Simulation summary

rhombohedral tristrontium tungstate (space group R-3), point defect V_O, at (0.03, 0.18, 0.41), Wyckoff 18f
functional: HSE06
remark: further charges may be stable
transition level above valence band (+2/+1): 3.49 eV
transition level below conduction band (+2/+1): 1.25 eV
transition level above valence band (+1/0): 4.09 eV
transition level below conduction band (+1/0): 0.64 eV